Simulation summary

EAM (force field) predicts that Co (P4132) (-1.2% biaxial strain in the (001) plane) has a strain energy per atom of 2.321 meV/atom and an average in-plane stress (tensile positive) of -2.765 GPa. GGA-PBEsol predicts that CsKCa2Sb2 (P4mm, tetragonal) has a formation energy from the elements of -0.81 eV atom⁻¹. r²SCAN gives Pd3Ni3GeSi5 (P4mm, tetragonal) (-2.4% uniaxial strain along [110]) a computed band gap of 0.00 eV. EAM (force field) gives Fe3Pt2Ni3 (P-4m2, tetragonal) an atomic volume of 11.7 Å³ per atom. EAM (force field) predicts that TiTaFeCo (F-43m) has an atomic volume of 13.9 Å³ per atom. GGA-PBEsol gives KGaGeO4 (C2, monoclinic) a formation energy from the elements of -1.88 eV atom⁻¹. HSE06 predicts that LaLiCdAs2 (P3m1, trigonal) has a computed band gap of 1.27 eV. PET-OMat-S (machine-learned potential) predicts that ZnPbTeO6 (P312, trigonal) has an atomic volume of 12.6 Å³ per atom. GGA-PBEsol gives NiAu6 (R-3m) an atomic volume of 16.2 Å³ per atom. WC predicts that SrO (P6_3/mmc, hexagonal) has a conduction-band effective mass of 0.33 m0. Experimentally, SrO (Fm-3m) has an electron mass of 0.77 m_e (polaron, Hall mobility). PET-MAD-S 1.6 (machine-learned potential) gives NaAgZn2F6 (P4/mmm, tetragonal) a formation energy from the elements of -2.37 eV atom⁻¹. rev-vdW-DF2 gives OsCl2F6 (R-3, rhombohedral) an atomic volume of 17.4 Å³ per atom. MACE-MPA-0+D3(BJ) (machine-learned potential) predicts that Hg7Se6Te (R3m, rhombohedral) has a formation energy from the elements of -0.17 eV atom⁻¹. SevenNet-0 (machine-learned potential) predicts that IrNi5 (Cmmm, orthorhombic) has a G_VRH of 70.41 GPa, an isotropic Young's modulus in the Voigt–Reuss–Hill (VRH) scheme of 192.5 GPa, a Poisson's ratio (Voigt–Reuss–Hill average) of 0.367, a longitudinal acoustic velocity (polycrystalline average) of 5.348 km s⁻¹, an aggregate shear-wave velocity VS of 2.453 km s⁻¹ and a Debye characteristic temperature from elastic data of 364.7 K. r²SCAN predicts that Hf3O (P-31c) has an atomic volume of 17.0 Å³ per atom. r2SCAN0 gives CI3F (Pnma, orthorhombic) (at 4.5 GPa) a computed band gap of 3.43 eV. r²SCAN gives Fe5Pt6Ni (Cmmm) a lattice parameter a of 3.879 Å, a lattice parameter b of 11.63 Å, a lattice constant c of 7.356 Å, a mass per unit volume of 15.09 g/cm3 and an average nearest-neighbor distance of 2.633 Å. r2SCAN+D3(BJ) predicts that Ga6Al2Se5S3 (P3m1, trigonal) (+1.5% biaxial strain in the (0001) plane) has a hole effective mass (harmonic mean over directions) of 0.545 m0, a strain energy per atom of 4.073 meV/atom and an average in-plane stress (tensile positive) of 1.907 GPa. rev-vdW-DF2 predicts that SnGeSe3 (P-31m) has a reflectivity at 589 nm of 33.55 %, a RI at 589 nm of 3.238, an extinction coefficient k at 589 nm of 1.237, a RI at 193 nm of 1.398 and an extinction coefficient k at 193 nm of 2.329. HSE06 gives stannite Cu2ZnSiTe4 a lattice parameter a of 5.993 Å, a lattice constant c of 11.97 Å, a mass per unit volume of 5.645 g/cm3, an average nearest-neighbor distance of 2.568 Å, a shortest Si–X distance (X in the first shell) of 2.541 Å and a d_max from Si to its first coordination shell of 2.541 Å. In experiments on it, a = 5.972 Å (tetragonal) and the density is 5.77 g/cm³ (stannite, 300 K, X-ray). GGA-PBEsol predicts that Sr3LaRuZnO8 (Amm2) has a largest atomic spin magnetic moment of 1.402 μB. GGA-PBEsol predicts that Mg6MnAs2 (P-62m) (+1.5% uniaxial strain along [0001], other dimensions held) has a strain energy per atom of 1.064 meV/atom and a σ (uniaxial, tension positive) of 1.001 GPa. CHGNet 0.3.0 (machine-learned potential) gives MnFe3Ni12 (P4/mmm) (+1% uniaxial strain along [110], other dimensions held) a strain energy per atom of 0.655 meV/atom and a σ (uniaxial, tension positive) of 1.881 GPa. GGA-PBEsol gives CdHg2Zn3Se6 (Pmm2, orthorhombic) a formation energy from the elements of -0.47 eV atom⁻¹.